{"compound": "inverse spinel Mg₂SnO₄", "space_group": "Imma", "method": "DFT-r2SCAN", "frequency of the most intense IR-active phonon [cm-1]": 425, "integrated intensity of the strongest infrared absorption band [km/mol]": 1028, "total IR intensity [km/mol]": 4088, "ω_LO,max [cm-1]": 724}
{"compound": "ordered chalcopyrite ZnSnP₂", "method": "DFT-r2SCAN", "frequency of the most intense IR-active phonon [cm-1]": 310, "integrated intensity of the strongest infrared absorption band [km/mol]": 418, "total IR intensity [km/mol]": 1179, "ω_LO,max [cm-1]": 360}
{"compound": "BaZnP₂O₇", "space_group": "P1̄", "method": "DFT-r2SCAN", "frequency of the most intense IR-active phonon [cm-1]": 1057, "integrated intensity of the strongest infrared absorption band [km/mol]": 1262, "total IR intensity [km/mol]": 6834, "ω_LO,max [cm-1]": 1260}
{"compound": "KIO₂F₂", "space_group": "Pca2₁", "method": "DFT-r2SCAN", "frequency of the most intense IR-active phonon [cm-1]": 792, "integrated intensity of the strongest infrared absorption band [km/mol]": 401, "total IR intensity [km/mol]": 1839, "ω_LO,max [cm-1]": 858}
{"compound": "Bi₂Ti₂O₇", "space_group": "C2/m", "method": "DFT-r2SCAN", "frequency of the most intense IR-active phonon [cm-1]": 630, "integrated intensity of the strongest infrared absorption band [km/mol]": 4177, "total IR intensity [km/mol]": 15324, "ω_LO,max [cm-1]": 871}
{"compound": "cotunnite-type BaBrCl", "method": "r2SCAN+rVV10 and r2SCAN", "frequency of the most intense IR-active phonon [cm-1]": 110, "integrated intensity of the strongest infrared absorption band [km/mol]": 85.6, "total IR intensity [km/mol]": 358, "ω_LO,max [cm-1]": 189}
{"compound": "Y₂Ag₃BiS₆", "space_group": "C2/m", "method": "DFT-r2SCAN", "frequency of the most intense IR-active phonon [cm-1]": 152, "integrated intensity of the strongest infrared absorption band [km/mol]": 1659, "total IR intensity [km/mol]": 6521, "ω_LO,max [cm-1]": 288}
{"compound": "Sr2ZnWO6", "space_group": "I4/m", "method": "DFT-r2SCAN", "frequency of the most intense IR-active phonon [cm-1]": 612, "integrated intensity of the strongest infrared absorption band [km/mol]": 2508, "total IR intensity [km/mol]": 10242, "ω_LO,max [cm-1]": 751}
{"compound": "Fe₃BO₆", "space_group": "Pnma", "method": "r2SCAN+U and HSE06", "frequency of the most intense IR-active phonon [cm-1]": 1003, "integrated intensity of the strongest infrared absorption band [km/mol]": 1274, "total IR intensity [km/mol]": 9985, "ω_LO,max [cm-1]": 1090}
{"compound": "La₃CuO₂S₃", "space_group": "Pnma", "method": "DFT-r2SCAN", "frequency of the most intense IR-active phonon [cm-1]": 302, "integrated intensity of the strongest infrared absorption band [km/mol]": 1045, "total IR intensity [km/mol]": 6462, "ω_LO,max [cm-1]": 498}
{"compound": "Tm₆UO₁₂", "space_group": "R3̄", "method": "DFT-r2SCAN", "frequency of the most intense IR-active phonon [cm-1]": 348, "integrated intensity of the strongest infrared absorption band [km/mol]": 4877, "total IR intensity [km/mol]": 15756, "ω_LO,max [cm-1]": 675}
{"compound": "CaSn₂O₅", "space_group": "P1̄", "method": "DFT-r2SCAN", "frequency of the most intense IR-active phonon [cm-1]": 500, "integrated intensity of the strongest infrared absorption band [km/mol]": 754, "total IR intensity [km/mol]": 5648, "ω_LO,max [cm-1]": 743}
{"compound": "SbSBr", "space_group": "Pnma", "method": "r2SCAN+rVV10 and r2SCAN", "frequency of the most intense IR-active phonon [cm-1]": 34, "integrated intensity of the strongest infrared absorption band [km/mol]": 486, "total IR intensity [km/mol]": 1108, "ω_LO,max [cm-1]": 333}
{"compound": "LiSiB₆", "space_group": "Cmce", "method": "DFT-r2SCAN", "frequency of the most intense IR-active phonon [cm-1]": 429, "integrated intensity of the strongest infrared absorption band [km/mol]": 246, "total IR intensity [km/mol]": 1307, "ω_LO,max [cm-1]": 955}
{"compound": "BaCuF₄", "space_group": "Cmc2₁", "method": "r2SCAN and HSE06", "frequency of the most intense IR-active phonon [cm-1]": 166, "integrated intensity of the strongest infrared absorption band [km/mol]": 285, "total IR intensity [km/mol]": 1255, "ω_LO,max [cm-1]": 566}
{"compound": "BaAg₂SiSe₂S₂", "space_group": "C2", "method": "r2SCAN+rVV10 and r2SCAN", "frequency of the most intense IR-active phonon [cm-1]": 518, "integrated intensity of the strongest infrared absorption band [km/mol]": 576, "total IR intensity [km/mol]": 2162, "ω_LO,max [cm-1]": 541}